Calculated properties

Task: estimate the RPA@PBEsol result for VMgN₂ (P6₃/mmc) (remark: doubtful: it includes the strain energy of another functional's geometry).
Answer: E_form -1.0 eV per atom

Q: What does evGW0@r2SCAN give for C₆H₁₂S₂ (P1̄) (pressure: 0.5 GPa)?
A: The theoretical band gap is 5.2 eV.

Task: estimate the r²SCAN result for SiGe₈C (R3m).
Answer: crystallographic density Dx 5.052 g cm⁻³, average nearest-neighbor distance 2.304 angstrom, unit-cell edge length a 3.865 angstrom, c-axis lattice parameter 47.35 angstrom and average distance from the Si site to its 4 nearest neighbors 2.381 angstrom

Task: estimate the TM result for iron hemiboride (I4/mcm) (-1.2% (001) biaxial strain).
Answer: magnetic moment 1.2 μB/atom
When unstrained Fe2B (I4/mcm) is measured, the saturation moment per atom is 1.27 μB (0 K, absolute saturation).

Q: What does AM05 give for bct elemental tin (I4/mmm)?
A: The K0 is 56 GPa.
In the lab, it shows a bulk modulus of 56.65 GPa (body-centered tetragonal, high-pressure phase, extrapolated to zero pressure, diamond anvil XRD).

Q: What does HSE06@PBE give for double perovskite WCdBa₂O₆ (pressure: 12 GPa)?
A: The theoretical Eg (direct) is 5.038 eV.

Q: What does HISS give for SrOsF6 (R-3) (remark: doubtful)?
A: The electron effective mass is 7.74 m0.

Q: What does MGGAC give for Re₄Cr₃ (I4/mmm)?
A: The density of states within about 0.2 eV of the Fermi energy is 0.911 states/eV per atom.

Task: estimate the HSE06 result for Sr₂CN₂H₂ (P3̄m1).
Answer: θD from elastic constants 315.0 K

Task: estimate the PBEsol result for NiPt₇ (Fm3̄m) (-2% strain applied along the [111] axis).
Answer: density of states within about 0.2 eV of the Fermi energy 1.639 states/eV per atom, spin polarization near EF -25.51 %, highest spin magnetic moment among all atomic sites 0.894 Bohr magnetons, strain energy 4.729 meV/atom and applied uniaxial stress (σ > 0 for tension) -5.431 GPa

Q: What does MACE-MPA-0 (machine-learned potential) give for B₆AlSb₆As (R3m) (pressure: 2 GPa)?
A: The atomic volume is 19 Å³/atom.

Q: What does MACE-MPA-0 (machine-learned potential) give for CuPt₂Co₃ (C2/m) (-0.75% (001) biaxial strain)?
A: The strain energy is 1.431 meV/atom and the average in-plane stress (tensile positive) is -2.378 GPa.

Task: estimate the MACE-MPA-0 (machine-learned potential) result for Ir₆MnTa (P4/mmm).
Answer: atomic volume 15 Å³/atom

Task: estimate the HISS result for infinite-layer NiLaO₂ (+1.6% strain applied along the [001] axis).
Answer: atomic volume 13 Å³/atom

Q: What does PBEsol give for YAg₂NaCl₆ (R3)?
A: The elastic stiffness constant C13 is 29.37 GPa, the elastic stiffness constant C33 is 42.77 GPa, the elastic stiffness constant C44 is 7.89 GPa, the Poisson's ratio (Voigt–Reuss–Hill average) is 0.403, the longitudinal sound speed in the polycrystalline material is 3.437 km/s and the polycrystalline shear wave velocity is 1.389 km/s.

Q: What does PET-OMat-S (machine-learned potential) give for TaGeSb (P4/nmm)?
A: The E_form is -0.2 eV per atom.

Task: estimate the r2SCAN+rVV10 result for Ga₅PAs₃Sb (Imm2).
Answer: electron effective mass 0.07 m0

Task: estimate the HSE12s result for KHfS2 (R-3m).
Answer: density of states within about 0.2 eV of the Fermi energy 0.307 states/eV per atom and mean Fermi speed 6.697 10⁵ m/s

Q: What does SevenNet-l3i5 (machine-learned potential) give for V2WC2 (Cmc21)?
A: The E_form is -0.3 eV per atom.

Task: estimate the r²SCAN result for AlCuAg₂Sc₄ (R3̄m).
Answer: density of states within about 0.2 eV of the Fermi energy 0.722 states/eV per atom, G_Hill 36.89 GPa, Hill-averaged Young's modulus 97.16 GPa, elastic stiffness constant C11 147.2 GPa, elastic stiffness constant C12 69.91 GPa and elastic stiffness constant C13 48.99 GPa

Q: What does PBEsol give for Al₇CoTa₂Ti₂ (Imm2)?
A: The longest Co bond length in the first coordination shell is 2.768 angstrom.

Q: What does rev-vdW-DF2 give for GaB2N2As (Fmm2) (on the lattice of AlB2N2As)?
A: The electron effective mass is 0.33 m0.

Task: estimate the BEEF-vdW result for MoHfS₂Te₂ (P6̄m2).
Answer: E_form -0.8 eV per atom

Task: estimate the MACE-MPA-0 (machine-learned potential) result for SnGaZn₂ (Pmma).
Answer: E_form 0.1 eV per atom